Relaxed structures from a DFT study of Si on Ge's site next to a vacancy of O in GeO2 (P42/mnm)

They can include metastable forms and reference structures, such as a clean host or a free molecule. Learned potentials proposed many of the starting structures, and made any amorphous part.

A periodic cell (Ge47O95Si, charge +2), relaxed in HSE06:
143
Lattice="0 8.8155 8.5845 8.8155 0 -8.5845 0 8.8155 -8.5845" pbc="T T T"
Ge 8.802 8.802 -14.352
O 7.445 7.445 -14.312
O 7.961 5.264 -12.864
O 5.264 7.962 -12.864
O 7.958 9.658 -12.905
Ge 6.618 6.619 -12.812
O 7.463 11.891 -11.451
O 7.472 7.472 -11.426
Ge 4.407 8.823 -11.438
O 5.759 10.18 -11.446
O 7.972 5.261 -10.012
Ge 6.611 6.611 -9.998
O 5.26 7.972 -10.012
O 3.551 9.686 -10.009
O 7.967 9.676 -10.019
Ge 6.626 11.019 -10.018
O 5.279 12.41 -10.008
O 7.95 14.14 -10.007
O 7.472 3.055 -8.584
O 5.757 5.757 -8.584
O 3.054 7.473 -8.584
O 7.468 7.469 -8.584
Ge 4.419 8.825 -8.584
O 5.759 10.187 -8.584
O 7.462 11.895 -8.584
Ge 8.809 13.224 -8.584
O 7.975 0.776 -7.29
O 0.775 7.976 -7.29
Ge 6.605 2.205 -7.17
O 5.258 3.549 -7.158
O 3.549 5.259 -7.158
O 7.972 5.261 -7.157
Ge 2.205 6.606 -7.17
Ge 6.611 6.611 -7.17
O 5.26 7.972 -7.157
O 3.551 9.686 -7.159
Ge 6.626 11.019 -7.15
O 5.279 12.41 -7.161
O 7.95 14.14 -7.161
O 7.967 9.676 -7.149
Ge 2.221 11.037 -7.127
Ge 6.501 15.317 -6.997
O 5.785 1.328 -5.74
O 3.047 3.047 -5.731
O 7.486 3.029 -5.745
Ge 4.4 4.4 -5.735
O 1.328 5.785 -5.74
O 5.757 5.758 -5.747
O 3.029 7.487 -5.745
O 7.472 7.472 -5.742
Ge 4.407 8.823 -5.731
O 1.339 10.155 -5.745
O 5.759 10.18 -5.723
O 3.053 11.869 -5.711
O 7.463 11.891 -5.718
Ge 4.376 13.192 -5.697
O 5.718 14.534 -5.627
Ge 6.618 6.619 -4.357
O 3.555 0.858 -4.288
Ge 6.618 2.203 -4.301
O 5.251 3.537 -4.311
O 0.858 3.555 -4.288
O 3.536 5.251 -4.311
O 7.961 5.264 -4.305
Ge 2.202 6.618 -4.301
O 0.842 7.959 -4.32
O 5.264 7.962 -4.305
O 3.555 9.674 -4.296
O 7.958 9.658 -4.264
Ge 2.189 11.005 -4.279
Ge 6.618 11.018 -4.282
O 0.858 12.371 -4.296
O 5.251 12.352 -4.273
O 3.536 14.067 -4.273
O 5.718 5.719 -2.957
O 3.053 3.054 -2.873
Ge 0.007 4.407 -2.853
Ge 4.376 4.376 -2.887
O 1.364 5.759 -2.861
O 7.445 7.445 -2.856
O 3.075 7.463 -2.866
Ge 0.003 8.819 -2.874
Ge 4.416 8.822 -2.871
O 1.344 10.161 -2.86
O 3.047 11.863 -2.853
Ge 0.006 13.232 -2.871
Ge 8.802 8.802 -2.816
O 5.785 10.144 -2.844
O 7.486 11.845 -2.839
Ge 4.4 13.216 -2.849
O 1.328 14.601 -2.844
O 5.757 14.573 -2.837
O 3.029 16.302 -2.839
Ge 6.501 6.502 -1.587
Ge 2.221 2.221 -1.457
O 0.87 3.552 -1.425
O 3.594 5.279 -1.423
Ge 2.203 6.627 -1.433
O 0.86 7.968 -1.435
O 5.324 7.951 -1.423
O 3.567 9.649 -1.434
Ge 2.202 11.018 -1.427
Ge 6.605 11.021 -1.414
O 0.833 12.383 -1.434
O 5.258 12.365 -1.426
O 3.549 14.074 -1.426
Ge 2.205 15.421 -1.414
O 7.975 9.591 -1.294
O 0.775 16.791 -1.294
Si 0.208 0.209 0
O 1.376 1.377 0
O 3.051 3.051 0
Ge 0.009 4.419 0
Ge 4.351 4.352 0
O 1.371 5.759 0
O 5.903 5.903 0
O 3.079 7.463 0
Ge 0.002 8.818 0
Ge 4.408 8.809 0
O 1.353 10.169 0
O 5.74 10.166 0
O 3.052 11.868 0
Ge 4.404 13.22 0
O 1.35 14.556 0
O 0.87 3.552 1.425
O 3.594 5.279 1.424
Ge 2.203 6.627 1.434
O 0.86 7.968 1.435
O 5.324 7.951 1.423
O 3.567 9.649 1.435
Ge 2.202 11.018 1.428
O 0.833 12.384 1.435
Ge 0.007 4.407 2.854
O 1.364 5.759 2.862
O 3.075 7.463 2.867
Ge 0.003 8.819 2.874
Ge 4.416 8.822 2.871
O 1.344 10.161 2.86
Ge 0.006 13.232 2.871
Ge 2.202 6.618 4.302
O 0.842 7.959 4.321
Ge 2.189 11.005 4.28
O 1.339 10.155 5.745

A periodic cell (Ge47O95Si), relaxed in HSE06:
143
Lattice="0 8.8155 8.5845 8.8155 0 -8.5845 0 8.8155 -8.5845" pbc="T T T"
Ge 8.801 8.802 -14.353
O 7.476 7.477 -14.345
O 7.965 9.669 -12.906
O 7.464 7.464 -11.467
Ge 8.81 8.811 -11.463
O 5.765 10.153 -11.46
Ge 4.411 8.818 -11.45
O 7.465 11.867 -11.449
Ge 8.811 13.221 -11.439
O 7.962 5.261 -10.02
Ge 6.613 6.613 -10.026
O 5.261 7.963 -10.02
O 3.556 9.678 -10.015
O 7.959 9.664 -10.023
Ge 6.607 11.015 -10.02
O 5.235 12.331 -10.03
O 7.984 14.063 -9.995
O 7.47 3.068 -8.584
Ge 4.411 4.411 -8.584
O 5.761 5.762 -8.584
O 3.068 7.47 -8.584
O 7.464 7.464 -8.584
Ge 4.418 8.82 -8.584
Ge 8.814 8.814 -8.584
O 5.76 10.156 -8.584
O 7.461 11.859 -8.584
O 7.988 0.802 -7.285
O 0.802 7.989 -7.285
Ge 6.644 15.461 -7.284
Ge 6.609 2.206 -7.169
O 5.267 3.561 -7.151
O 3.56 5.267 -7.152
Ge 2.205 6.61 -7.169
O 3.556 9.678 -7.154
O 7.983 14.063 -7.174
O 7.962 5.261 -7.148
Ge 6.613 6.613 -7.143
O 5.261 7.963 -7.148
O 7.959 9.664 -7.145
Ge 2.232 11.048 -7.126
Ge 6.607 11.015 -7.148
O 5.235 12.331 -7.138
O 5.777 14.593 -5.773
O 5.778 1.339 -5.741
O 7.485 3.035 -5.742
O 3.058 3.059 -5.722
Ge 4.412 4.413 -5.721
O 1.339 5.779 -5.741
O 5.762 5.763 -5.709
O 3.034 7.486 -5.742
O 7.464 7.464 -5.702
Ge 4.411 8.818 -5.719
Ge 8.81 8.811 -5.705
O 1.343 10.159 -5.745
O 5.765 10.153 -5.709
O 3.06 11.876 -5.7
O 7.465 11.867 -5.719
Ge 8.811 13.221 -5.73
Ge 4.436 13.251 -5.726
Ge 6.618 2.2 -4.301
O 5.274 3.561 -4.296
O 3.561 5.274 -4.296
O 7.957 5.256 -4.282
Ge 2.199 6.618 -4.301
Ge 6.611 6.611 -4.252
O 0.853 7.966 -4.322
O 5.255 7.957 -4.282
O 3.556 9.669 -4.288
O 7.966 9.669 -4.263
Ge 2.199 11.015 -4.287
Ge 6.618 11.015 -4.283
O 0.853 12.372 -4.288
O 5.274 12.377 -4.288
O 3.561 14.09 -4.288
O 7.957 14.071 -4.302
Ge 6.611 15.426 -4.332
O 5.255 16.773 -4.302
O 3.06 3.06 -2.884
Ge 0.002 4.411 -2.865
Ge 4.436 4.436 -2.858
O 1.337 5.766 -2.875
O 3.051 7.465 -2.865
Ge 4.405 8.811 -2.854
O 1.346 10.162 -2.869
O 3.058 11.874 -2.862
Ge 4.412 13.228 -2.863
O 5.762 14.578 -2.875
O 5.777 5.778 -2.811
O 7.477 7.477 -2.824
Ge 8.801 8.802 -2.815
O 5.778 10.155 -2.843
O 7.485 11.85 -2.842
O 1.339 14.594 -2.843
O 3.034 16.301 -2.842
Ge 2.232 2.232 -1.458
O 0.862 3.557 -1.43
O 3.515 5.235 -1.445
Ge 2.199 6.607 -1.436
O 0.848 7.96 -1.439
O 5.247 7.984 -1.41
O 3.539 9.676 -1.434
Ge 2.203 11.019 -1.432
Ge 6.609 11.021 -1.415
O 0.86 12.355 -1.434
O 5.267 12.376 -1.433
O 3.56 14.083 -1.432
Ge 2.205 15.425 -1.415
Ge 6.644 6.645 -1.3
O 7.988 9.618 -1.299
O 0.802 16.804 -1.299
Si 0.188 0.189 0
O 1.372 1.373 0
O 3.051 3.051 0
Ge 0.004 4.419 0
Ge 4.378 4.379 0
O 5.664 5.665 0
O 1.34 5.761 0
O 3.043 7.461 0
Ge 4.38 8.825 0
O 1.348 10.164 0
O 5.735 10.19 0
O 3.06 11.876 0
Ge 0.009 13.196 0
O 1.374 14.551 0
O 0.862 3.557 1.43
O 3.515 5.235 1.446
Ge 2.199 6.607 1.436
O 0.848 7.96 1.439
O 5.247 7.984 1.411
O 3.539 9.676 1.434
Ge 2.203 11.019 1.432
O 0.86 12.355 1.434
Ge 0.002 4.412 2.866
O 1.337 5.766 2.876
O 3.051 7.465 2.865
Ge 4.405 8.811 2.855
O 1.346 10.162 2.869
Ge 2.199 6.618 4.302
O 0.853 7.966 4.322
O 3.556 9.669 4.289
Ge 2.199 11.015 4.288
O 0.853 12.372 4.289
O 1.343 10.159 5.746

A periodic cell (Ge47O95Si, charge +2), relaxed in DD-r2SCAN (24.9% exact exchange):
143
Lattice="0 8.7384 8.5328 8.7384 0 -8.5328 0 8.7384 -8.5328" pbc="T T T"
Ge 8.723 8.724 -14.262
O 7.381 7.382 -14.224
O 7.889 5.221 -12.785
O 5.22 7.89 -12.785
O 7.886 9.576 -12.824
Ge 6.56 6.561 -12.734
O 7.409 7.41 -11.356
Ge 4.368 8.746 -11.368
O 5.706 10.088 -11.376
O 7.4 11.791 -11.38
O 7.899 5.218 -9.95
O 5.217 7.9 -9.95
O 7.895 9.595 -9.957
Ge 6.567 10.924 -9.956
Ge 6.553 6.554 -9.937
O 3.518 9.604 -9.948
O 5.236 12.299 -9.948
O 7.878 14.021 -9.943
O 7.41 3.029 -8.531
O 5.703 5.705 -8.531
O 3.028 7.412 -8.532
O 7.405 7.406 -8.531
Ge 4.38 8.748 -8.532
O 5.706 10.096 -8.531
O 7.399 11.795 -8.531
Ge 8.734 13.108 -8.531
O 7.9 0.77 -7.243
O 0.769 7.901 -7.243
Ge 6.548 2.185 -7.125
O 5.215 3.516 -7.114
O 3.515 5.216 -7.114
O 7.899 5.218 -7.113
Ge 2.184 6.549 -7.125
Ge 6.553 6.554 -7.126
O 5.217 7.9 -7.113
O 3.519 9.604 -7.115
O 7.895 9.595 -7.106
Ge 2.204 10.943 -7.086
Ge 6.567 10.924 -7.107
O 5.236 12.299 -7.115
O 7.878 14.021 -7.12
Ge 6.442 15.181 -6.955
O 5.731 1.314 -5.704
O 3.023 3.024 -5.695
O 7.423 3.005 -5.709
Ge 4.361 4.362 -5.7
O 1.313 5.732 -5.704
O 5.704 5.705 -5.711
O 3.004 7.424 -5.709
O 7.409 7.41 -5.707
Ge 4.368 8.746 -5.695
O 1.324 10.063 -5.711
O 5.706 10.088 -5.687
O 3.029 11.768 -5.675
O 7.4 11.791 -5.682
Ge 4.338 13.077 -5.661
O 5.665 14.405 -5.591
O 3.521 0.853 -4.261
Ge 6.56 2.184 -4.274
O 0.852 3.522 -4.261
O 5.208 3.503 -4.285
O 3.502 5.208 -4.285
O 7.889 5.221 -4.278
Ge 2.183 6.561 -4.274
Ge 6.56 6.561 -4.329
O 0.837 7.887 -4.291
O 5.22 7.89 -4.278
O 3.521 9.592 -4.27
Ge 2.169 10.908 -4.254
Ge 6.56 10.922 -4.256
O 0.852 12.26 -4.27
Ge 2.183 15.299 -4.256
O 7.886 9.577 -4.239
O 5.207 12.242 -4.246
O 3.502 13.947 -4.246
O 3.029 3.03 -2.855
Ge 4.338 4.339 -2.87
O 5.666 5.666 -2.939
Ge 0.002 8.742 -2.854
Ge 4.377 8.746 -2.853
Ge 0.006 13.116 -2.853
Ge 0.007 4.369 -2.835
O 1.349 5.707 -2.843
O 3.052 7.401 -2.848
O 7.382 7.383 -2.839
Ge 8.723 8.725 -2.802
O 1.33 10.07 -2.842
O 5.731 10.052 -2.826
O 7.423 11.744 -2.821
O 3.023 11.762 -2.835
Ge 4.361 13.101 -2.83
O 5.704 14.443 -2.819
O 1.313 14.471 -2.826
O 3.004 16.163 -2.821
Ge 6.442 6.443 -1.575
Ge 2.204 2.205 -1.444
O 0.865 3.519 -1.415
O 3.56 5.237 -1.416
Ge 2.185 6.568 -1.424
O 0.855 7.896 -1.424
O 5.282 7.879 -1.41
O 3.533 9.568 -1.425
Ge 2.183 10.922 -1.418
Ge 6.548 10.924 -1.405
O 0.828 12.273 -1.425
O 5.215 12.254 -1.417
O 3.515 13.954 -1.417
Ge 2.184 15.287 -1.405
O 7.9 9.509 -1.287
O 0.769 16.64 -1.287
Si 0.203 0.204 0.001
O 1.364 1.365 0.001
O 3.031 3.032 0.001
Ge 4.325 4.326 0.001
Ge 0.009 4.381 0.001
O 1.356 5.707 0.001
O 5.835 5.836 0.001
O 3.055 7.4 0.001
Ge 0.002 8.741 0.001
Ge 4.369 8.734 0.001
O 1.338 10.078 0.001
O 5.687 10.076 0.001
O 3.027 11.767 0.001
Ge 4.366 13.105 0.001
O 1.337 14.426 0.001
O 0.865 3.519 1.417
O 3.56 5.237 1.418
Ge 2.185 6.568 1.426
O 0.855 7.896 1.427
O 5.282 7.879 1.413
O 3.533 9.568 1.428
Ge 2.183 10.922 1.421
O 0.828 12.273 1.428
Ge 0.007 4.369 2.837
O 1.349 5.707 2.846
O 1.33 10.07 2.844
O 3.052 7.401 2.85
Ge 0.002 8.742 2.856
Ge 4.377 8.745 2.856
Ge 0.006 13.116 2.856
O 0.837 7.887 4.294
Ge 2.169 10.908 4.256
O 1.324 10.063 5.714

A periodic cell (Ge47O95Si), relaxed in DD-r2SCAN (24.9% exact exchange):
143
Lattice="0 8.7384 8.5328 8.7384 0 -8.5328 0 8.7384 -8.5328" pbc="T T T"
O 7.412 7.413 -14.259
Ge 8.724 8.725 -14.264
O 7.892 9.586 -12.827
O 7.4 7.4 -11.398
Ge 4.371 8.739 -11.381
Ge 8.732 8.732 -11.393
O 5.711 10.061 -11.39
O 7.401 11.765 -11.38
Ge 8.732 13.105 -11.369
O 7.888 5.216 -9.96
Ge 6.553 6.554 -9.966
O 5.215 7.889 -9.96
O 3.522 9.595 -9.954
O 7.886 9.581 -9.963
Ge 6.548 10.917 -9.959
O 5.192 12.22 -9.968
O 7.908 13.942 -9.934
O 7.406 3.042 -8.532
Ge 4.371 4.371 -8.532
O 5.707 5.708 -8.532
O 3.041 7.406 -8.532
O 7.399 7.4 -8.532
Ge 4.378 8.741 -8.532
Ge 8.735 8.735 -8.532
O 5.707 10.063 -8.532
O 7.398 11.757 -8.532
O 7.914 0.798 -7.237
O 0.798 7.914 -7.237
Ge 6.592 15.331 -7.246
Ge 6.55 2.184 -7.125
O 5.222 3.525 -7.108
O 3.525 5.223 -7.108
O 7.888 5.216 -7.105
Ge 2.183 6.551 -7.125
Ge 6.553 6.554 -7.098
O 5.215 7.889 -7.105
O 3.522 9.595 -7.11
O 7.886 9.581 -7.102
Ge 6.548 10.917 -7.105
Ge 2.212 10.951 -7.084
O 5.192 12.22 -7.097
O 7.908 13.942 -7.13
O 5.723 1.323 -5.706
O 3.033 3.034 -5.687
O 7.421 3.009 -5.706
Ge 4.372 4.373 -5.686
O 1.323 5.724 -5.706
O 5.708 5.708 -5.674
O 3.009 7.421 -5.706
O 7.4 7.4 -5.666
Ge 4.371 8.739 -5.684
Ge 8.732 8.732 -5.671
O 1.327 10.066 -5.71
O 5.711 10.061 -5.674
O 3.036 11.774 -5.666
O 7.401 11.765 -5.685
Ge 4.396 13.135 -5.691
Ge 8.732 13.105 -5.695
O 5.723 14.462 -5.739
Ge 6.558 2.18 -4.274
O 5.229 3.526 -4.269
O 3.525 5.229 -4.269
O 7.883 5.211 -4.256
Ge 2.179 6.558 -4.274
O 0.847 7.892 -4.294
O 5.21 7.884 -4.256
O 3.521 9.586 -4.262
Ge 2.179 10.918 -4.262
Ge 6.558 10.918 -4.257
O 0.847 12.26 -4.262
O 5.229 12.264 -4.262
O 7.883 13.949 -4.276
O 3.525 13.968 -4.262
Ge 6.55 15.289 -4.308
O 5.21 16.622 -4.276
Ge 6.55 6.551 -4.223
O 7.892 9.586 -4.237
O 3.036 3.036 -2.865
O 1.322 5.711 -2.857
O 1.331 10.069 -2.851
O 5.708 14.447 -2.858
Ge 0 4.371 -2.848
Ge 4.396 4.397 -2.84
O 5.723 5.723 -2.792
O 3.026 7.402 -2.847
O 7.412 7.413 -2.805
Ge 4.366 8.732 -2.836
Ge 8.724 8.725 -2.801
O 5.723 10.062 -2.826
O 7.421 11.748 -2.825
O 3.033 11.772 -2.844
Ge 4.372 13.111 -2.845
O 1.323 14.462 -2.826
O 3.009 16.16 -2.825
Ge 2.212 2.212 -1.447
O 0.856 3.522 -1.421
O 3.481 5.192 -1.435
Ge 2.178 6.549 -1.426
O 0.842 7.886 -1.43
O 5.203 7.908 -1.402
O 3.505 9.592 -1.425
Ge 2.183 10.921 -1.423
Ge 6.55 10.922 -1.406
O 0.853 12.244 -1.425
O 5.222 12.264 -1.423
O 3.525 13.961 -1.423
Ge 2.183 15.289 -1.406
Ge 6.592 6.593 -1.285
O 7.914 9.537 -1.294
O 0.798 16.653 -1.294
Si 0.181 0.181 0.001
O 1.357 1.358 0.001
O 3.026 3.027 0.001
Ge 4.34 4.341 0.001
Ge 0.002 4.378 0.001
O 5.615 5.616 0.001
O 1.324 5.707 0.001
O 3.018 7.398 0.001
Ge 4.342 8.746 0.001
O 1.332 10.071 0.001
O 5.681 10.096 0.001
O 3.034 11.773 0.001
Ge 0.007 13.081 0.001
O 1.357 14.42 0.001
O 0.856 3.522 1.422
O 3.481 5.192 1.436
Ge 2.178 6.549 1.428
O 0.842 7.886 1.431
O 5.203 7.908 1.403
O 3.505 9.592 1.426
Ge 2.183 10.921 1.424
O 0.853 12.244 1.426
Ge 0 4.371 2.849
O 3.026 7.402 2.848
Ge 4.366 8.732 2.838
O 1.322 5.711 2.858
O 1.331 10.069 2.852
Ge 2.179 6.558 4.276
O 0.847 7.892 4.295
O 3.521 9.586 4.263
Ge 2.179 10.918 4.263
O 0.847 12.26 4.263
O 1.328 10.066 5.711
